crystal & system & theory & remark & peak retarding force on the leaving fragment [eV/Å] & rise of the departing fragment at the peak restoring force [Å] \\
\hline
clean Al(110) surface after addition of 6.7 Cl/nm² & recoil ejection of Al from the surface, kick along the outward normal to the Al atom, which has 7 Al-Al and 2 Al-Cl bonds to the surface and lies 2.08 Å below the highest atom, 0.90 nm² cell at 0 K, one trajectory after a recoil of 8.192 eV, the departing fragment being the kicked atoms with any ligands that hung on them, less any that have broken away & r2SCAN molecular dynamics & - & 7.84 & 1.07 \\
(10$\bar{1}$0) facet of wurtzite-structure ZnO, bare before replacement of O by 2 Cl at 4.5 nm⁻² & recoil ejection of ZnCl from the surface, E$_{kick}$ = 9.182 eV away from the surface along its normal, on ZnCl as a whole incl. bridging ligands, single run, 1 Zn-O, 2 Zn-Cl and 1 Cl-Zn anchoring bonds, Zn 1.23 Å below the topmost atom, 1.34 nm² cell, 0 K, fragment tracked as kicked atoms with attached ligands, dissociated ones removed & r2SCAN molecular dynamics & may be off, as the trajectory didn't conserve energy well & 2.78 & 3.72 \\
($\bar{1}$11) facet of monoclinic ZrO$_2$, bare before replacement of O by 2 Cl at 3.0 nm⁻² & recoil ejection of Zr from the surface, kick along the outward normal to the Zr atom, which has 4 Zr-O and 2 Zr-Cl bonds to the surface and lies 2.35 Å below the highest atom, 1.33 nm² cell at 0 K, one trajectory after a recoil of 20.5 eV, the departing fragment being the kicked atoms with any ligands that hung on them, less any that have broken away & r2SCAN molecular dynamics & may be off, as the trajectory didn't conserve energy well & 7.87 & 0.80 \\
rearranged form of amorphous Al2O3 with OH, then modified (added HF: 5.4 per nm²) & recoil ejection of AlF2 from the surface, kick along the outward normal to the group AlF2 as a whole, which has 2 Al-O and 1 Al-F bonds to the surface and whose Al lies 1.29 Å below the highest atom, 1.11 nm² cell at 0 K, one trajectory after a recoil of 10.2 eV, the departing fragment being the kicked atoms with any ligands that hung on them, less any that have broken away & r2SCAN molecular dynamics & may be off, as the trajectory didn't conserve energy well; a learned potential made the glass & 4.62 & 1.54 \\